According to r2SCANh, AlInN2 in P-4m2 (+3% uniaxial strain along [100]) has a theoretical E_g of 2.07 eV. As measured, Al0.5In0.5N (alloy, wurtzite, P63mc) has an optical gap of 2.56 eV (film, sputtered on sapphire, degenerate n-type 10^20-10^21 cm-3, Burstein-Moss shifted).
At the r2SCAN+D3(BJ)-ATM level, Fr2CsH3 in I4/mmm shows an orientationally averaged effective hole mass (harmonic average) of 0.642 m0.
At the PBEsol level, PbGe3 in R3m shows a density of states within about 0.2 eV of the Fermi energy of 0.135 states/eV per atom, a Voigt–Reuss–Hill shear modulus of 27.17 GPa, a VRH-averaged elastic modulus E of 69.27 GPa, a stiffness matrix element C11 of 90.25 GPa, a stiffness matrix element C12 of 32.78 GPa and a stiffness matrix element C13 of 28.82 GPa.
At the PBEsol level, kesterite-type Cu2ZnSnS4 (+2% uniaxial strain along [001]) shows a wavenumber of the lowest-lying optical phonon at the Brillouin zone centre (negative if imaginary) of 78.37 cm⁻¹.
According to r2SCAN+D3(BJ)-ATM, AlPOTeSe2 in P1 has a ΔH_f of -0.84 eV atom⁻¹.
According to PBEsol, K2NaCuF6 in Fm-3m has a mean atomic volume of 13.9 Å^3/atom.
According to MACE-MPA-0 (machine-learned potential), Pr2Zr2O5S2 in I4/mmm has a K_0 of 122 GPa.
According to r²SCAN, Al5Si in Cmmm has a density of states within about 0.2 eV of the Fermi energy of 0.384 states/eV per atom, a Drude plasma energy ħω_p averaged over directions of 11.22 eV and an orientation-averaged ρλ product of 5.789 10⁻¹⁶ Ω m².